Computed values

## gaseous Ni(CH2CHCH2)Br
PW6B95-D3(BJ)//ωB97X-D3(BJ) results
E(triplet) − E(singlet): 27.5 kJ/mol